DFT results

wurtzite ZnO in P63mc, Cu on Zn's site next to interstitial H, charge +1, spin 1/2, about Cs symmetry, nucleus: Zn with 4 O at 1.97 to 2.02 Å, 3.56 Å from the atom with the most spin by DD-PBE0 on HSE06 geometries => quadrupole coupling eQVzz/h of ⁶⁷Zn 6.63 MHz, net spin on the atom (in its Voronoi cell) 0.005 electrons
GaSb in #216, Fe_Ga at the (111) CTB, a rotation twin, charge 0 by r²SCAN => magnetic moment of Fe (on the site nearest the fault plane) 3.58 μB, magnetic moment of Fe (far from the fault) 3.58 μB
one Li atom on free-standing monolayer h-BN with a single B vacancy whose 3 rim atoms are replaced by O, where it lands by r²SCAN+rVV10 => Bader charge of Li 0.43 e, Hirshfeld moment of Li 0.49 μB, net spin moment 1 μB, shortest Li-O distance 1.92 Å
gaseous VMe3, name: trimethylvanadium by CCSD(T)//ωB97X-D3(BJ) (remark: not checked against measurements) => adiabatic ionization energy (the cation is rearranged) 6.63 eV, vertical electron affinity 0.85 eV, adiabatic electron affinity 1.12 eV, anion vertical detachment energy 1.31 eV
single O dopant replacing a host atom 4.6 Å under the W(100) surface, O relaxes off the site by rev-vdW-DF2 (remark: this method missed its lab check on pure metals) => substitution energy (O taken from gaseous H2O minus H2, W returned to solid W) 3.25 eV
ZrSi in Cmcm, Si on Zr's site paired with one Zr vacancy by r²SCAN (remark: not checked against measurements) => binding energy (positive if they attract) (Zr vacancy and Si on Zr's site) 0.24 eV
thermal ALD of CoAl on Al/Co-terminated CoAl(110) from CoCp2, then Al(CH3)2Cl, then H2, doses: 10 Pa for 2 s then 100 Pa for 10 s then 100 Pa for 10 s, with 5 s purges by a mean-field microkinetic model on rev-vdW-DF2 (worse than guessing on published processes) (remark: this model missed its lab check; the model has no sink for the precursor's carbon, so any that stays limits growth; self-limited growth, with solid C favoured) => net Al growth per cycle (400 °C) 0.99 atoms/nm², net Co growth per cycle (400 °C) 0.84 atoms/nm²
rutile (TiO2), Cu at the Ti position, charge +2, spin 5/2, about C1 symmetry, nucleus: O with 3 Ti at 1.91 to 2.03 Å, 3.51 Å from the atom with the most spin, mean of 2 alike by HSE (remark: a lower, rearranged state exists) => isotropic ¹⁷O hyperfine coupling a -1.07 MHz, axial ¹⁷O hyperfine coupling b (A∥ = a + 2b) -0.91 MHz, net spin on the atom (in its Voronoi cell) 0.030 electrons, net s spin on the atom (in its PAW sphere) 0.001 electrons, net p spin on the atom (in its PAW sphere) 0.029 electrons
the gas-phase dissociative ionization e⁻ + CoCp(CO)(NH3) → CoCp(CO) + NH3⁺ + 2 e⁻ by PBE0-D3(BJ)//ωB97X-D3(BJ) (remark: not checked against measurements; a ground state's spin is unsure) => thermochemical threshold energy at 0 K 10.54 eV
bare Mo(110), C atom (bonded to 2 H and 2 C, and to Mo of the surface) of intact adsorbed butanal, coverage 0.89 per nm² by PBEsol ΔSCF on r²SCAN+rVV10 geometries (remark: its lab check passed, but had no case like this) => core-level C 1s binding energy (from the Fermi level, calibrated to one measured line) 285.12 eV
I⁺ fragment ion production via e⁻ + IrI(CO)3 → Ir(CO)3 + I⁺ + 2e⁻ in the gas phase by PBE0-D3(BJ)//ωB97X-D3(BJ) (remark: not checked against measurements; includes a large, rough spin-orbit shift) => thermochemical threshold energy at 0 K 13.36 eV
AlMe2Cl adsorbed on bare β-Si3N4(0001), coverage 0.67 per nm², intact by ωB97M-V//r²SCAN+rVV10 (remark: not checked against measurements; counts from the monomer, though the vapour can be largely dimers; the surface is metastable, as it has a lower form; at best metastable, as a reacted form is lower in r2SCAN+rVV10) => adsorption energy (negative if bound) -4.22 eV
gas-phase dissociation AlBr3(SMe2)⁺ → AlBr2(SMe2)⁺ + Br by ωB97M-V//ωB97X-D3(BJ) (remark: not checked against measurements) => dissociation energy at 0 K 0.98 eV
a-InGaZnO4 cooled at a rate of 270 × 10¹² K/s, O atom (neighbours Ga at 1.88 Å (which has 4 O), In at 2.18 Å (6 O), In at 2.26 Å (5 O), In at 2.29 Å (5 O); 2.72 Å from the defect) at an O vacancy (charge 0; the missing O was bonded to 2 In and 2 Zn; nearest metals Zn at 1.5 Å, Zn at 1.9 Å, In at 1.9 Å, In at 2.4 Å and Ga at 3.5 Å), 1 eV broadening, energy scale calibrated to ZnO's measured peak by r²SCAN with a full core hole (remark: not checked against measurements; a learned potential made the glass) => peak cross-section of the O K-edge absorption (1st of 2 peaks) 1.05 Mb, peak cross-section of the O K-edge absorption (2nd of 2 peaks) 1.09 Mb
chromium-doped Hf0.5Zr0.5O2, monoclinic P21/c polymorph, 18.8% cation-site substitution, 4.69% of O sites vacant as compensation, stress-free, one quasi-random Hf13Zr13Cr6O61 cell by r²SCAN+rVV10 (remark: the atoms moved further after the cell was relaxed, which leaves some stress) => mean Born effective charge of Cr 3.32 e, mean Born effective charge of Hf 5.17 e, mean Born effective charge of Zr 5.23 e, mean Born effective charge of O -2.54 e
reaction Rh(CH2CHCHCH2)Cp(g) + 47/2 H2O2(g) → Rh(s) + 9 CO2(g) + 29 H2O(g) by ωB97M-V with measured sublimation enthalpies (remark: this method missed its lab check) => reaction enthalpy at 298 K -78.26 eV
the reaction SiHCl* → SiCl* + H* on Co/Si-terminated CoSi2(110) by RPBE//rev-vdW-DF2 (remark: not checked against measurements) => reaction energy (each species adsorbed separately) -0.51 eV
NiSi in #62, free-standing (010) slab, 0.5 nm thick,, 3 atomic layers by PBEsol on rescaled r²SCAN geometries (remark: this method missed its lab check on elements' work functions) => work function 4.70 eV
amorphous In-Zn oxide (In:Zn = 2:1), Zn atom (bonded to 5 O; 2.50 Å from the defect) at interstitial H (charge -1; as a hydroxyl; nearest metals Zn at 2.3 Å, Zn at 2.5 Å, In at 2.7 Å, In at 2.9 Å and In at 2.9 Å) by LAK on r²SCAN geometries (remark: such values missed their lab check; a learned potential made the glass; it may ionize in a larger cell; metals trap two of the electrons, and in HSE06 such forms are almost never as stable as charge +1; includes a lasting rearrangement of the glass) => quadrupole coupling C_Q of ⁶⁷Zn 16.0 MHz
a regular Si-O bond near the interface of SiO2 on Si(001), 0.7 Å into the amorphous SiO2 from interface 1, total charge 0, reaction: among the atoms of Si-O + H2O, a step that breaks O-H and forms Si-O and O-H by r²SCAN (remark: one path at one site in one model; a more direct path may be much lower; the reactants have a lower arrangement; not checked against measurements) => forward barrier 1.12 eV
adsorbed MoF2 on Si-terminated tetragonal MoSi2(112) by r²SCAN+rVV10//rev-vdW-DF2 (remark: the same calculation in rev-vdW-DF2 missed its lab check; the surface itself rearranges; some starts fell apart, so it may be short-lived) => formation energy (against Mo(s), HF(g) and H2(g)) -0.78 eV
amorphous In-Ga-Zn oxide (In:Ga:Zn = 1:4:1), Ga atom (neighbours O at 1.85, 1.85, 1.89 and 1.89 Å; nearest metal Ga at 2.98 Å; 2.15 Å from the defect) at an O vacancy (charge +2; the missing O was bonded to 1 In and 2 Ga; nearest metals Ga at 1.7 Å, Ga at 2.1 Å, In at 2.8 Å, Zn at 3.0 Å and Ga at 3.4 Å) by LAK on r²SCAN geometries (remark: such values missed their lab check; a learned potential made the glass; the sign means little, as η is near 1) => quadrupole coupling C_Q of ⁷¹Ga 22.3 MHz, field-gradient asymmetry η 0.93
Ga dangling bond (backed by three N) with added Cl near the interface of Al2O3 on Al0.25Ga0.75N(0001), 0.8 Å into the Al0.25Ga0.75N from interface 1, the Ga face, (0001), of Al0.25Ga0.75N against Al2O3 by HISS (remark: one site in one model; the site was built around H, so may be tight; a lower structure may be missing; not checked against measurements) => binding energy (positive if bound) relative to a free Cl atom (charge +1 before and after) -0.05 eV, binding energy (positive if bound) relative to a free Cl atom (charge 0 before and after) 3.07 eV, binding energy (positive if bound) relative to a free Cl atom (Fermi level at mid-gap of Al0.25Ga0.75N) 1.89 eV, binding energy (positive if bound) relative to a free Cl atom (Fermi level at the CBM of Al0.25Ga0.75N) 2.47 eV
isolated Cl⁰–Hf⁰ atom pair, lowest electronic state found, relative to the separate atoms by scalar-relativistic PBE0 (remark: not checked against measurements; lacks spin-orbit coupling, which matters here) => interaction energy (1.6 Å apart) 5.986 eV, interaction energy (1.8 Å apart) -1.087 eV, interaction energy (2 Å apart) -4.035 eV